Relaxed structures from a DFT study of S on Ge's site at the 90° Shockley partial in Ge (Fd-3m)

They can include metastable forms and reference structures, such as a clean host or a free molecule. Learned potentials proposed many of the starting structures, and made any amorphous part.

The defect in the dipole's cell (Ge575S, charge +2), relaxed in r2SCAN:
576
Lattice="19.6782 -19.7375 0.0104 21.9969 19.7375 -0.0297 0 0 16.0607" pbc="T T T"
Ge 20.507 -16.855 0.01
Ge 22.788 -16.017 0.011
Ge 15.736 -13.566 0.008
Ge 22.697 -13.559 0.009
Ge 18.056 -12.739 0.011
Ge 24.976 -12.693 0.007
Ge 11.008 -10.297 0.013
Ge 18.02 -10.273 0.009
Ge 24.948 -10.25 0.005
Ge 20.343 -9.456 0.008
Ge 20.366 -6.996 0.01
Ge 27.268 -6.992 0.002
Ge 15.731 -6.161 0.003
Ge 22.69 -6.174 0.01
Ge 29.569 -6.176 0.004
Ge 8.614 -6.144 0.007
Ge 15.829 -3.691 0.005
Ge 22.774 -3.718 0.014
Ge 3.832 -2.878 0.017
Ge 18.202 -2.882 0.006
Ge 25.101 -2.898 0.023
Ge 18.512 -0.43 0.014
Ge 1.13 0.415 0.021
Ge 20.843 0.419 0
Ge 35.53 2.821 -0.005
Ge 7.673 2.918 -0.006
Ge 21.144 2.87 0.006
Ge 14.356 3.02 0.017
Ge 30.624 3.579 0.034
Ge 23.488 3.706 0.008
Ge 37.835 3.705 -0.011
Ge 16.66 3.762 0.006
Ge 30.648 6.088 0.01
Ge 16.722 6.197 0.007
Ge 23.607 6.166 0.002
Ge 33 6.932 -0.014
Ge 19.027 7.004 0
Ge 25.949 6.975 0.006
Ge 25.985 9.444 -0.001
Ge 12.161 9.46 -0.014
Ge 19.051 9.451 0
Ge 14.464 10.243 0.023
Ge 21.353 10.279 -0.007
Ge 28.318 10.26 0.008
Ge 21.32 12.736 -0.013
Ge 28.293 12.739 -0.007
Ge 16.729 13.501 -0.021
Ge 23.624 13.561 -0.014
Ge 23.528 16.021 -0.019
Ge 18.906 16.833 -0.025
Ge 29.63 -3.713 0.057
Ge 31.947 -2.999 0.141
Ge 3.496 -0.414 0.077
Ge 7.95 0.45 0.07
Ge 14.446 12.673 0.057
Ge 13.925 0.643 0.277
Ge 32.493 -0.668 0.685
Ge 11.605 0.649 1.306
Ge 34.806 -0.634 1.712
Ge 11.042 3.002 1.841
Ge 12.199 -6.083 1.943
Ge 12.233 -3.578 1.875
Ge 8.717 7.068 1.937
Ge 17.051 -16.855 2.014
Ge 19.345 -16.015 2.019
Ge 19.236 -13.558 2.015
Ge 26.125 -13.526 1.998
Ge 14.509 -12.795 2.015
Ge 21.539 -12.734 2.014
Ge 14.503 -10.298 2.008
Ge 21.502 -10.277 2.012
Ge 28.377 -10.248 1.984
Ge 16.842 -9.466 2.019
Ge 30.687 -9.485 1.995
Ge 9.841 -9.438 2.023
Ge 23.805 -9.444 2.015
Ge 30.682 -7.061 2.003
Ge 16.872 -6.986 2.023
Ge 23.829 -6.993 2.016
Ge 9.845 -6.927 2.01
Ge 19.217 -6.175 2.021
Ge 26.139 -6.178 2.011
Ge 5.036 -3.689 2.03
Ge 19.316 -3.709 2.027
Ge 26.225 -3.726 2.021
Ge 35.231 -3.022 2
Ge 21.662 -2.88 2.023
Ge 7.357 -2.826 2.041
Ge 14.677 -2.816 1.99
Ge 28.801 -0.469 1.975
Ge 21.928 -0.424 2.014
Ge 17.489 0.422 2.046
Ge 24.284 0.421 1.996
Ge 39.361 0.418 1.963
Ge 4.265 2.886 2.012
Ge 17.716 2.877 2.018
Ge 24.64 2.866 2.006
Ge 34.18 3.533 1.992
Ge 27.04 3.629 2.002
Ge 20.037 3.705 2.017
Ge 6.509 3.769 1.978
Ge 13.271 3.898 1.998
Ge 27.131 6.12 1.995
Ge 34.163 6.055 1.989
Ge 20.146 6.161 2.009
Ge 13.299 6.304 2.011
Ge 29.491 6.918 2.036
Ge 15.611 7.028 2.016
Ge 22.465 6.993 2.009
Ge 29.509 9.426 2.012
Ge 15.617 9.454 2.025
Ge 22.502 9.455 2.004
Ge 17.908 10.275 2.007
Ge 24.823 10.277 2.003
Ge 17.873 12.718 2.002
Ge 24.8 12.744 1.998
Ge 20.158 13.552 1.996
Ge 27.118 13.579 2
Ge 20.06 16.002 1.985
Ge 22.337 16.844 1.986
Ge 22.014 19.305 1.986
Ge 32.977 -6.292 2.096
Ge 28.535 -2.92 2.067
Ge 15.175 -0.385 2.089
Ge 4.67 0.435 2.083
Ge 31.718 2.763 2.108
Ge 32.969 -3.871 2.155
Ge 7.084 -0.355 2.195
Ge 31.093 0.357 2.391
Ge 11.741 -0.356 3.61
Ge 35.782 0.359 3.807
Ge 11.131 -2.765 3.91
Ge 38.189 -0.441 3.921
Ge 9.886 3.854 3.861
Ge 9.872 6.278 3.921
Ge 20.515 -16.852 4.026
Ge 22.794 -16.011 4.029
Ge 15.732 -13.582 4.016
Ge 22.691 -13.561 4.022
Ge 18.052 -12.75 4.021
Ge 24.978 -12.731 4.017
Ge 11.009 -10.302 4.025
Ge 18.022 -10.284 4.021
Ge 24.938 -10.288 4.017
Ge 20.344 -9.463 4.02
Ge 27.23 -9.471 4
Ge 13.338 -9.429 4.007
Ge 20.374 -7.002 4.021
Ge 27.233 -7.044 4.015
Ge 13.351 -6.924 3.985
Ge 29.542 -6.313 4.015
Ge 22.694 -6.171 4.022
Ge 8.684 -6.056 4.029
Ge 15.714 -6.132 4.028
Ge 29.577 -3.91 4.038
Ge 36.345 -3.777 4.034
Ge 15.785 -3.651 4.038
Ge 22.794 -3.715 4.021
Ge 8.671 -3.534 4.022
Ge 3.803 -2.888 4.027
Ge 18.179 -2.867 4.037
Ge 25.114 -2.888 4.021
Ge 3.473 -0.425 4.029
Ge 25.346 -0.433 4.007
Ge 1.145 0.423 3.999
Ge 27.658 0.386 3.962
Ge 28.168 2.811 4.044
Ge 35.496 2.826 3.97
Ge 14.292 2.911 3.985
Ge 21.159 2.871 4.023
Ge 7.62 3.017 4.013
Ge 16.606 3.706 4.022
Ge 23.505 3.702 4.018
Ge 37.818 3.687 3.982
Ge 16.701 6.158 4.021
Ge 23.621 6.168 4.012
Ge 33.003 6.926 4.007
Ge 19.01 6.979 4.016
Ge 25.968 6.969 4.005
Ge 12.158 7.076 4.012
Ge 19.041 9.43 4.01
Ge 12.151 9.497 4.017
Ge 26.007 9.453 4.003
Ge 14.469 10.236 4.038
Ge 21.343 10.266 4.012
Ge 28.343 10.293 4.01
Ge 21.312 12.723 4.005
Ge 28.34 12.791 4.002
Ge 16.725 13.518 4.018
Ge 23.614 13.548 4.004
Ge 23.509 16.006 3.995
Ge 18.91 16.845 3.99
Ge 18.49 -0.414 4.098
Ge 14.035 0.448 4.068
Ge 20.857 0.418 4.058
Ge 30.611 3.577 4.142
Ge 30.649 6.082 4.076
Ge 14.457 12.657 4.069
Ge 31.805 -3.01 4.166
Ge 8.049 0.629 4.298
Ge 31.238 -0.66 4.694
Ge 10.358 0.641 5.342
Ge 28.932 -0.648 5.768
Ge 34.917 -0.455 5.924
Ge 39.359 0.411 5.929
Ge 10.92 2.983 5.87
Ge 17.023 -16.864 6.024
Ge 19.325 -16.028 6.032
Ge 19.226 -13.568 6.032
Ge 26.122 -13.512 6.039
Ge 14.56 -12.739 6.024
Ge 21.531 -12.744 6.032
Ge 14.53 -10.261 6.012
Ge 21.492 -10.288 6.031
Ge 28.385 -10.261 6.002
Ge 23.796 -9.462 6.024
Ge 30.684 -9.465 6.038
Ge 9.84 -9.443 6.034
Ge 16.863 -9.447 6.025
Ge 16.891 -6.978 6.024
Ge 23.815 -7.015 6.028
Ge 30.683 -7.046 6.044
Ge 9.845 -6.937 6.032
Ge 19.234 -6.169 6.028
Ge 26.12 -6.209 6.021
Ge 12.193 -6.091 6.009
Ge 26.182 -3.773 6.027
Ge 5.018 -3.712 6.025
Ge 19.341 -3.709 6.03
Ge 12.22 -3.588 5.986
Ge 28.482 -3.023 6.01
Ge 21.689 -2.875 6.031
Ge 35.181 -2.923 6.016
Ge 7.319 -2.824 6.018
Ge 21.989 -0.425 6.049
Ge 24.325 0.424 6.036
Ge 4.27 2.898 6.026
Ge 17.704 2.87 6.034
Ge 24.636 2.875 6.031
Ge 13.228 3.748 5.999
Ge 20.035 3.696 6.029
Ge 27.007 3.682 6.03
Ge 34.324 3.671 6.015
Ge 6.52 3.791 6.042
Ge 34.237 6.146 6.008
Ge 13.263 6.196 6.008
Ge 20.144 6.157 6.024
Ge 27.116 6.152 6.026
Ge 8.731 7.044 5.957
Ge 15.575 6.981 6.027
Ge 22.468 6.981 6.022
Ge 29.467 6.965 6.048
Ge 15.599 9.418 6.038
Ge 22.503 9.443 6.018
Ge 29.501 9.453 6.026
Ge 17.898 10.241 6.017
Ge 24.827 10.252 6.017
Ge 17.877 12.683 6.009
Ge 24.796 12.724 6.009
Ge 20.155 13.551 6.008
Ge 27.111 13.558 6.009
Ge 20.067 16.009 6
Ge 22.346 16.849 6.002
Ge 22.044 19.316 5.974
Ge 32.983 -6.277 6.078
Ge 32.968 -3.856 6.116
Ge 14.632 -2.815 6.071
Ge 6.801 -0.385 6.125
Ge 4.497 0.431 6.063
Ge 17.32 0.428 6.108
Ge 32.002 2.806 6.122
Ge 14.892 -0.347 6.209
Ge 32.641 0.395 6.37
Ge 10.226 -0.39 7.62
Ge 10.851 -2.802 7.916
Ge 27.959 0.347 7.892
Ge 36.055 0.383 7.901
Ge 9.888 3.842 7.912
Ge 20.506 -16.856 8.041
Ge 22.788 -16.019 8.042
Ge 15.741 -13.562 8.038
Ge 22.696 -13.561 8.039
Ge 18.059 -12.736 8.042
Ge 24.975 -12.695 8.038
Ge 11.012 -10.292 8.043
Ge 18.024 -10.269 8.039
Ge 24.947 -10.253 8.035
Ge 13.349 -9.452 8.022
Ge 20.347 -9.451 8.039
Ge 27.249 -9.438 8.01
Ge 13.379 -6.964 8
Ge 20.375 -6.989 8.041
Ge 27.27 -6.998 8.025
Ge 15.734 -6.159 8.033
Ge 22.701 -6.166 8.037
Ge 29.576 -6.2 8.048
Ge 8.614 -6.145 8.038
Ge 29.62 -3.758 8.043
Ge 36.34 -3.804 7.992
Ge 8.528 -3.668 8.027
Ge 15.833 -3.69 8.036
Ge 22.805 -3.705 8.042
Ge 3.832 -2.878 8.048
Ge 18.207 -2.88 8.037
Ge 25.138 -2.877 8.031
Ge 25.532 -0.437 7.982
Ge 38.355 -0.439 7.972
Ge 20.869 0.416 8.038
Ge 28.22 2.811 7.994
Ge 35.537 2.82 8.018
Ge 7.672 2.918 8.025
Ge 21.154 2.868 8.04
Ge 14.354 3.022 8.047
Ge 23.501 3.7 8.039
Ge 37.838 3.71 8.018
Ge 16.658 3.763 8.036
Ge 30.658 6.097 8.036
Ge 16.721 6.198 8.037
Ge 23.613 6.16 8.036
Ge 9.864 6.264 7.967
Ge 33.006 6.941 8.013
Ge 12.16 7.043 8.014
Ge 19.026 7.004 8.03
Ge 25.958 6.955 8.043
Ge 25.99 9.431 8.034
Ge 12.156 9.467 8.024
Ge 19.05 9.451 8.029
Ge 14.464 10.237 8.045
Ge 21.353 10.279 8.023
Ge 28.319 10.258 8.037
Ge 21.32 12.735 8.017
Ge 28.292 12.737 8.024
Ge 16.729 13.499 8.006
Ge 23.624 13.559 8.016
Ge 23.528 16.021 8.012
Ge 18.908 16.832 8.004
Ge 3.496 -0.415 8.109
Ge 18.529 -0.429 8.051
Ge 1.13 0.415 8.056
Ge 7.947 0.449 8.1
Ge 30.628 3.597 8.052
Ge 14.448 12.664 8.064
Ge 31.928 -3.001 8.154
Ge 13.921 0.644 8.306
Ge 32.514 -0.66 8.62
Ge 11.601 0.649 9.336
Ge 34.8 -0.64 9.719
Ge 12.232 -3.578 9.905
Ge 11.041 3.002 9.872
Ge 17.052 -16.855 10.045
Ge 19.238 -13.557 10.046
Ge 26.125 -13.526 10.03
Ge 14.515 -12.789 10.044
Ge 21.541 -12.731 10.045
Ge 14.506 -10.294 10.038
Ge 21.505 -10.274 10.043
Ge 28.376 -10.247 10.016
Ge 16.845 -9.462 10.049
Ge 30.683 -9.482 10.044
Ge 23.81 -9.44 10.044
Ge 23.835 -6.989 10.044
Ge 9.845 -6.926 10.041
Ge 19.222 -6.172 10.05
Ge 26.148 -6.172 10.035
Ge 12.199 -6.083 9.972
Ge 26.239 -3.72 10.04
Ge 35.242 -3.025 10.018
Ge 21.674 -2.877 10.044
Ge 14.676 -2.816 10.018
Ge 21.98 -0.425 10.043
Ge 24.367 0.409 9.994
Ge 39.371 0.418 10.006
Ge 4.265 2.887 10.043
Ge 17.716 2.879 10.047
Ge 24.659 2.86 10.038
Ge 34.198 3.547 10.016
Ge 27.062 3.61 10.039
Ge 20.036 3.706 10.044
Ge 6.509 3.769 10.01
Ge 13.269 3.898 10.029
Ge 27.14 6.108 10.046
Ge 34.17 6.065 10.016
Ge 20.145 6.162 10.039
Ge 13.298 6.303 10.042
Ge 15.609 7.029 10.045
Ge 22.464 6.994 10.037
Ge 8.716 7.068 9.97
Ge 29.51 9.427 10.043
Ge 22.502 9.455 10.034
Ge 17.907 10.274 10.036
Ge 24.823 10.276 10.032
Ge 17.873 12.717 10.029
Ge 24.799 12.743 10.028
Ge 20.158 13.551 10.026
Ge 27.118 13.579 10.031
Ge 20.059 16.001 10.013
Ge 22.336 16.844 10.017
Ge 22.02 19.306 10.026
Ge 19.345 -16.014 10.051
Ge 9.842 -9.437 10.053
Ge 30.678 -7.056 10.053
Ge 16.876 -6.983 10.053
Ge 32.986 -6.325 10.11
Ge 32.998 -3.916 10.119
Ge 5.036 -3.69 10.062
Ge 19.324 -3.705 10.055
Ge 28.557 -2.911 10.055
Ge 7.357 -2.827 10.072
Ge 28.856 -0.467 10.053
Ge 15.173 -0.384 10.115
Ge 4.67 0.435 10.116
Ge 17.487 0.423 10.071
Ge 31.739 2.803 10.121
Ge 29.496 6.92 10.063
Ge 15.615 9.455 10.053
Ge 7.084 -0.355 10.226
Ge 31.169 0.389 10.337
Ge 11.739 -0.357 11.639
Ge 35.754 0.351 11.827
Ge 11.13 -2.765 11.94
Ge 9.886 3.854 11.892
Ge 15.73 -13.584 12.047
Ge 24.984 -12.721 12.048
Ge 24.946 -10.274 12.048
Ge 27.242 -9.452 12.033
Ge 13.339 -9.428 12.037
Ge 27.245 -7.016 12.044
Ge 13.351 -6.923 12.015
Ge 22.696 -6.172 12.05
Ge 22.787 -3.718 12.049
Ge 25.111 -2.898 12.037
Ge 38.175 -0.442 11.952
Ge 1.151 0.425 12.034
Ge 27.682 0.372 12.041
Ge 35.492 2.822 12
Ge 14.291 2.908 12.013
Ge 21.157 2.871 12.048
Ge 7.621 3.017 12.044
Ge 16.604 3.709 12.05
Ge 23.505 3.703 12.037
Ge 37.816 3.685 12.012
Ge 23.619 6.169 12.04
Ge 9.873 6.277 11.953
Ge 33.008 6.928 12.037
Ge 19.008 6.981 12.044
Ge 25.965 6.978 12.035
Ge 12.159 7.071 12.046
Ge 19.039 9.432 12.04
Ge 26.005 9.459 12.033
Ge 21.342 10.267 12.041
Ge 28.343 10.294 12.041
Ge 21.311 12.724 12.034
Ge 28.34 12.792 12.033
Ge 16.727 13.514 12.046
Ge 23.612 13.549 12.033
Ge 23.508 16.007 12.025
Ge 18.909 16.845 12.018
Ge 20.518 -16.849 12.057
Ge 22.796 -16.006 12.06
Ge 22.695 -13.555 12.053
Ge 18.052 -12.751 12.051
Ge 11.01 -10.299 12.056
Ge 18.023 -10.284 12.051
Ge 20.345 -9.463 12.05
Ge 20.375 -7.002 12.052
Ge 29.552 -6.251 12.07
Ge 8.684 -6.056 12.059
Ge 15.713 -6.131 12.057
Ge 29.596 -3.812 12.057
Ge 36.346 -3.782 12.056
Ge 15.784 -3.65 12.066
Ge 8.671 -3.534 12.052
Ge 3.803 -2.888 12.058
Ge 18.178 -2.866 12.062
Ge 25.351 -0.451 12.061
Ge 3.477 -0.424 12.064
Ge 18.489 -0.413 12.118
Ge 14.033 0.447 12.095
Ge 20.858 0.418 12.067
Ge 28.201 2.818 12.117
Ge 30.652 6.093 12.106
Ge 16.699 6.161 12.051
Ge 12.154 9.491 12.052
Ge 14.471 10.234 12.07
Ge 14.46 12.653 12.099
Ge 31.904 -3.064 12.164
Ge 30.635 3.588 12.17
Ge 8.049 0.628 12.329
Ge 31.64 -0.687 12.497
Ge 10.359 0.64 13.372
Ge 34.864 -0.476 13.938
Ge 10.921 2.982 13.901
Ge 14.526 -10.265 14.043
Ge 28.386 -10.259 14.033
Ge 12.193 -6.091 14.039
Ge 12.22 -3.588 14.015
Ge 35.191 -2.935 14.047
Ge 7.319 -2.823 14.049
S 28.77 -0.613 13.965
Ge 39.351 0.411 13.955
Ge 13.231 3.743 14.029
Ge 34.325 3.662 14.049
Ge 34.231 6.141 14.041
Ge 13.267 6.189 14.037
Ge 8.732 7.045 13.987
Ge 22.465 6.983 14.049
Ge 22.501 9.445 14.046
Ge 17.899 10.243 14.049
Ge 24.823 10.262 14.044
Ge 17.876 12.685 14.041
Ge 24.793 12.73 14.037
Ge 20.154 13.552 14.039
Ge 27.11 13.56 14.039
Ge 20.064 16.009 14.03
Ge 22.343 16.849 14.032
Ge 22.04 19.316 14.003
Ge 17.022 -16.863 14.054
Ge 19.326 -16.026 14.062
Ge 19.228 -13.566 14.062
Ge 26.124 -13.51 14.069
Ge 14.556 -12.745 14.055
Ge 21.534 -12.739 14.062
Ge 21.497 -10.281 14.061
Ge 16.861 -9.45 14.056
Ge 30.683 -9.463 14.067
Ge 9.84 -9.443 14.065
Ge 23.804 -9.449 14.055
Ge 16.887 -6.981 14.053
Ge 23.821 -6.998 14.06
Ge 30.684 -7.04 14.078
Ge 9.845 -6.937 14.063
Ge 32.989 -6.294 14.118
Ge 19.229 -6.172 14.057
Ge 26.137 -6.19 14.056
Ge 5.018 -3.712 14.055
Ge 19.332 -3.711 14.057
Ge 26.161 -3.74 14.063
Ge 28.486 -2.989 14.07
Ge 21.678 -2.878 14.058
Ge 14.631 -2.815 14.099
Ge 21.954 -0.425 14.068
Ge 4.502 0.432 14.094
Ge 17.315 0.428 14.13
Ge 24.277 0.434 14.053
Ge 4.272 2.9 14.056
Ge 17.701 2.871 14.061
Ge 24.62 2.882 14.058
Ge 20.031 3.697 14.053
Ge 26.989 3.701 14.06
Ge 6.522 3.793 14.072
Ge 20.142 6.158 14.052
Ge 27.111 6.169 14.056
Ge 15.575 6.984 14.06
Ge 29.468 6.966 14.08
Ge 15.599 9.422 14.074
Ge 29.5 9.455 14.058
Ge 32.984 -3.878 14.174
Ge 6.804 -0.385 14.158
Ge 14.89 -0.347 14.235
Ge 31.99 2.815 14.154
Ge 32.556 0.397 14.469
Ge 10.229 -0.389 15.651
Ge 10.852 -2.802 15.946
Ge 36.017 0.379 15.925
Ge 9.89 3.841 15.942
Ge 27.251 -9.434 16.04
Ge 13.376 -6.967 16.03
Ge 36.337 -3.802 16.038
Ge 25.372 -0.454 16.031
Ge 38.331 -0.441 15.988
Ge 27.734 0.359 15.999
Ge 28.2 2.818 16.005
Ge 9.866 6.263 15.996
Ge 12.163 7.038 16.039
Ge 13.346 -9.457 16.053
Ge 8.53 -3.667 16.057
